Calculated properties

PBEsol run on hexagonal molybdenum niobium nitride MoNbN2 (P-6m2), V_{Mo} (q = 0) center, 36-atom cell (remark: doubtful) finished: density of electronic states g(E) within roughly 0.4 eV on either side of the Fermi level = 0.328 states/eV per atom
SCAN run on cubic nickel disilicide (NiSi2) (Fm-3m) finished: density of electronic states g(E) within roughly 0.4 eV on either side of the Fermi level = 0.275 states/eV per atom
PBEsol run on tetragonal cobalt zirconium silicide Co2ZrSi2 (I4/mmm), Mn_{Co} center, 1 in 10 finished: density of electronic states g(E) within roughly 0.4 eV on either side of the Fermi level = 0.636 states/eV per atom
PW91 run on orthorhombic yttrium aluminum silicide Y2AlSi2 (Immm), Ga_{Si} center, 6.25% Ga finished: density of electronic states g(E) within roughly 0.4 eV on either side of the Fermi level = 0.463 states/eV per atom
PBEsol run on cubic intermetallic NiCu2Al (F-43m), V_{Cu} (q = 0) center (next to 4 Al and 4 Cu), 32-atom cell finished: density of electronic states g(E) within roughly 0.4 eV on either side of the Fermi level = 0.411 states/eV per atom
r2SCAN run on tetragonal ruthenium nickel silicide RuNi2Si3 (P-4m2) finished: density of electronic states g(E) within roughly 0.4 eV on either side of the Fermi level = 0.599 states/eV per atom
WC run on rhombohedral titanium bismuth ruthenium oxide TiBiRu2O6 (R3) (remark: doubtful) finished: density of electronic states g(E) within roughly 0.4 eV on either side of the Fermi level = 0.417 states/eV per atom, degree of spin polarisation around E_F = -38.90 %
r2SCAN run on rhombohedral hafnium tungsten carbide Hf4WC5 (R-3m), V_{Hf} (q = 0) center (site 1 of 2), 30-atom cell finished: density of electronic states g(E) within roughly 0.4 eV on either side of the Fermi level = 0.262 states/eV per atom
PBE run on orthorhombic WGeSi (Amm2) finished: density of electronic states g(E) within roughly 0.4 eV on either side of the Fermi level = 0.204 states/eV per atom
PBEsol run on tetragonal niobium boride Nb3B2 (P4/mbm), Hf_{Nb} center (6-fold site), 1 in 18 finished: density of electronic states g(E) within roughly 0.4 eV on either side of the Fermi level = 0.350 states/eV per atom
WC run on trigonal titanium tantalum niobium carbide TiTaNbC3 (P3m1) finished: density of electronic states g(E) within roughly 0.4 eV on either side of the Fermi level = 0.334 states/eV per atom
PBEsol run on trigonal GeSi4C (P3m1), As_{Ge} center, 1 in 4 finished: density of electronic states g(E) within roughly 0.4 eV on either side of the Fermi level = 0.142 states/eV per atom